Computed values

Within GW (G0W0 from r2SCAN), Be2(BO3)F [R32] is found to have a calculated band gap of 10.10 eV. Within r2SCAN+rVV10, Cs2NaBi [F-43m] is found to have a calculated band gap of 0.80 eV. Within DFT-r2SCAN, orthorhombic rubidium barium niobium oxide RbBa₂Nb₃O₁₀ [Cmcm] is found to have a calculated band gap of 1.88 eV. Within DFT-HSE06, cubic barium platinum selenide BaPtSe [P2₁3] is found to have a calculated band gap of 0.86 eV. Within DFT-HSE06, tetragonal RbTaO₂Cl₂ [P4/mmm] is found to have a calculated band gap of 3.41 eV. HgAlS2 [P-1] was studied in r2SCAN+rVV10, where its calculated band gap equals 2.34 eV. Within r2SCAN+rVV10, orthorhombic gallium aluminum antimonide GaAlSb₂ [Pmc2₁] is found to have a calculated band gap of 0.83 eV. tetragonal PbCdGeS₄ [I4̄] was studied in DD-RSH-CAM with spin-orbit coupling, where its calculated band gap equals 2.08 eV.